Computed values

We ran one-shot HSE06 on r2SCAN+rVV10 orbitals and geometries on a free-standing (010) film of 6 cation layers cut from polar orthorhombic (Pca21) Hf0.5Zr0.5O2 (polar axis c, Hf and Zr in alternate planes, 2×1 cell, bare, doped with 2 La for Hf and 1 O vacancy per 53 Å² cell, dopants in the middle layers) (remark: not checked against measurements; the doped film is only metastable) and found that its La doping energy ΔE with uptake of La<sub>2</sub>O<sub>3</sub> (hexagonal) and release of HfO<sub>2</sub> (monoclinic) is 0.027 eV per La.

We ran HSE06 on r2SCAN+rVV10 geometries on ZrO<sub>2</sub> in the polar orthorhombic phase (space group Pca2_1, No. 29) with uncompensated V_O on 1.56% of O sites ((001) film at -2% biaxial strain, Zr32O63 cell, lowest unconstrained path found for polarization reversal in 32 formula units) (remark: not checked against measurements; the path passes a structure below both polar states; a path that begins at a vacancy wasn't tried) and found that its energy barrier to polarisation reversal, ΔE<sub>b</sub> is 32.5 meV per formula unit.

When an In atom (bonded to 5 O and 1 H; to 5 O without the defect; 2.42 Å from the defect) at an O vacancy with one H 2.4 Å away (charge -1; as H on metal; the missing O was bonded to 1 In and 2 Zn; the metals nearest to the vacant site are Zn at 1.5 Å, Zn at 1.6 Å, In at 2.4 Å, Zn at 2.8 Å and Zn at 2.9 Å) in amorphous 5:1:6 indium-gallium-zinc oxide is calculated with DFT (r2SCAN) (remark: not checked against measurements; a learned potential made the glass; it may ionize in a larger cell; metals trap two of the electrons, and in HSE06 such forms are almost never as stable as charge +1; without the cell's charged background, about 0.2 eV higher per unit of positive charge; with the core hole its sign may differ), the In 1s binding energy shift in the initial-state approximation, relative to the In mean in the pristine film is 0.07 eV and the initial-state indium 1s core-electron binding energy minus that of the same atom without the defect is 0.21 eV.

We ran PBE0-D3(BJ) on r2SCAN+rVV10 geometries on the reaction Ta-O + CH3OH → Ta-OCH3 + H-O of one molecule with one Ta-O bond in Ta<sub>2</sub>O<sub>5</sub> glass (one bond chosen as representative, 1.84 Å long, coordination 6 O at the attacked Ta and 2 Ta at the leaving O, angle at that O 145°) (remark: the same calculation in r2SCAN+rVV10 missed its lab check on reaction energies; a learned potential made the glass; other bonds change too; the search is unsure in glasses with a metal; the attacked bond doesn't fully break; includes a lasting rearrangement of the glass) and found that its reaction energy relative to the gas-phase molecule and the pristine glass (negative = exothermic) is 0.96 eV.

When an In atom (bonded to 6 O; 2.88 Å from the defect) at interstitial H (charge -1; as a hydroxyl; nearest metals In at 2.6 Å, In at 2.7 Å, In at 2.7 Å, In at 2.8 Å and In at 2.9 Å) in In<sub>2</sub>O<sub>3</sub> in the amorphous phase is calculated with DFT (r2SCAN) (remark: not checked against measurements; a learned potential made the glass; it may ionize in a larger cell; metals trap two of the electrons, and in HSE06 such forms are almost never as stable as charge +1; includes a lasting rearrangement of the glass; without the cell's charged background, about 0.2 eV higher per unit of positive charge; with the core hole its sign may differ), the In 1s binding energy shift in the initial-state approximation, relative to the In mean in the pristine film is -0.28 eV and the initial-state indium 1s core-electron binding energy minus that of the same atom without the defect is -0.21 eV.

We ran PBEsol on r2SCAN geometries on one impact of a neutral 35 eV Ar atom on p(2×2) buckled-dimer model of the bare Si<sub>0.5</sub>Ge<sub>0.5</sub>(100) surface (incident along the normal, aimed at a point 0.1 Å from the highest Si atom, on a line that passes 0.10 Å from Si 0.9 Å below the top and 1.97 Å from Ge 3.1 Å below the top, slab at 0 K, at the moment of the greatest force on the projectile) (remark: not checked against measurements; one trajectory, not a mean) and found that its potential energy relative to the slab at rest and the projectile at infinity is 16.28 eV.

When the reaction Al(CH2CHCH2)* → Al* + CH2CHCH2* on Al-terminated NiAl(100) is calculated with RPBE//rev-vdW-DF2 (remark: this method puts whole depositions too far uphill), the energy of reaction with all species adsorbed separately is -0.96 eV.

We ran hybrid DFT (HSE06) on Ca<sub>Al</sub> in alpha-Al<sub>2</sub>O<sub>3</sub> (charge 0, spin 1/2, about C1 symmetry, nucleus: Al with 6 O at 1.84 to 2.00 Å, 1.87 Å from the atom with the most spin) and found that its Voronoi spin population of the atom is -0.002 electrons, its integrated s spin density inside the atomic PAW sphere is -0.001 electrons and its atomic p spin population ρ<sub>p</sub> (PAW sphere) is -0.002 electrons.

When an In atom (with a share of the trapped electrons; neighbours O at 2.14, 2.18, 2.22 and 2.23 Å; nearest metal Ga at 2.60 Å; 2.26 Å from the defect) at an O vacancy holding one H (charge -1; as H on metal; the missing O was bonded to 3 In and 1 Zn; nearest metals In at 2.0 Å, Zn at 2.2 Å, In at 2.3 Å, In at 2.3 Å and Ga at 3.0 Å) in amorphous 3:1:1 indium-gallium-zinc oxide is calculated with LAK ΔSCF on r2SCAN geometries (remark: not checked against measurements; a learned potential made the glass; it may ionize in a larger cell; metals trap two of the electrons, and in HSE06 such forms are almost never as stable as charge +1; includes a lasting rearrangement of the glass; without the cell's charged background, about 0.2 eV higher per unit of positive charge), the In 3d chemical shift in binding energy, referenced to the average of all In sites in the defect-free film is -0.70 eV.

When magnesium incorporated at one Sc lattice site 4.8 Å beneath the ScSi(010) surface (Sc-terminated) (unit-cell axes c < a < b) is calculated with r2SCAN+rVV10 on rescaled rev-vdW-DF2 geometries (remark: the same calculation in rev-vdW-DF2 missed its lab check on pure metals; run without spin, though it may be magnetic), the substitution energy of Mg for Sc relative to bulk Mg and bulk Sc is 1.84 eV.

We ran r2SCAN on r2SCAN+rVV10 geometries on a Zr atom (in Cl3Zr; bonded to 3 Cl, and to 2 O of the surface) of the adsorbed product of the step O-H* + ZrCl4 → O-ZrCl3* + HCl on amorphous HfO2 with 6.7 OH per nm² (coverage 0.84 per nm²) (remark: one small patch, and a learned potential made the glass; the product may have lower forms) and found that its ground-state QTAIM charge of Zr is 2.46 e, its Bader atomic charge q(Zr) in the core-hole final state, hole charge counted is 2.46 e and its number of electrons gained by the adsorbate on core-hole formation from Bader analysis, which overestimates the charge transfer is 0.44.

We ran HSE06 on r2SCAN+rVV10 geometries on AlN, layered hexagonal, buckling suppressed by constraint, Y dopant on 33.3% of cation sites (on a wurtzite-phase (0001) template at 0% epitaxial strain, single quasirandom Al<sub>32</sub>Y<sub>16</sub>N<sub>48</sub> supercell) (remark: not checked against measurements) and found that its energy of the highest occupied state measured from the wurtzite film's, with the anions as the common reference is 0.75 eV and its energy of the lowest unoccupied state measured from the wurtzite film's, with the anions as the common reference is -0.40 eV.

When gaseous GeMe(OH)2 (name: dihydroxo(methyl)germanium) is calculated with binary-encounter-Bethe (BEB) theory on Hartree-Fock orbitals with an ωB97M-V threshold (remark: this method missed its lab check), the peak value of the total electron ionisation cross-section Q<sub>ion</sub> is 9.39 Å².

When rupture of the Hf-O bond in Hf(OH)<sub>3</sub>-OAl(OH)<sub>2</sub>(H<sub>2</sub>O), a doped or mixed HfO<sub>2</sub> cluster model, by H<sub>3</sub>PO<sub>4</sub> (aq) (3 additional explicit water molecules, 1 M etchant, pathway in which the metal first binds the incoming group) is calculated with r2SCAN-D4/SMD//B3LYP-D4 (remark: this method missed its lab check; includes the metal's uptake of water; the metal may hold too few waters; forms with a further bridge, which can be much lower, were left out), the G(reactant complex) − G(separated reactants) at 25 °C is -96.1 kJ/mol, the first transition-state free energy referenced to the reactants at infinite separation (hafnium–oxygen bond formation, 25 °C) is -71.0 kJ/mol, the G(intermediate) − G(separated reactants) at 25 °C (bond intact, new non-aqua ligand on the metal) is -121.2 kJ/mol, the G<sub>rel</sub>(TS2) at 25 °C (Hf–O bond rupture, isolated reactants = 0) is -86.8 kJ/mol and the free energy of the product complex with respect to the isolated reactants at 25 °C is -124.2 kJ/mol.

When aqueous Si-O scission with F⁻ as the etching species (SiF<sub>3</sub>-OSi(OH)<sub>3</sub> cluster for SiO<sub>2</sub>) (no added explicit water, 1 mol L⁻¹ etchant, associative reaction path) is calculated with PBE0-D3(BJ)/SMD//B3LYP-D4 (remark: this method missed its lab check; rough, as its top isn't a saddle; with so few waters the barrier may be far off), the Gibbs energy of activation at 25 °C taken as the largest increase from the reactants or any preceding minimum is 142.7 kJ/mol and the log10 k (Eyring, per bond, k in s⁻¹, 25 °C, 1 M etchant) is -12.2.

We ran hybrid DFT (HSE06) on the Mg<sub>Zr</sub>-V<sub>O</sub> complex in baddeleyite (ZrO<sub>2</sub>) (charge -1, spin 1/2, on the O site with 3 Zr at a mean 2.09 Å, about C1 symmetry, nucleus: Mg with 6 O at 2.04 to 2.36 Å, part of the defect, 4.22 Å from the atom with the most spin) (remark: the isotropic part lacks core polarization) and found that its ²⁵Mg principal hyperfine coupling constant of smallest magnitude is -2.09 MHz, its intermediate-magnitude principal value of the ²⁵Mg hyperfine tensor is -2.10 MHz and its magnesium-25 hyperfine interaction along the principal axis of strongest coupling is -3.16 MHz.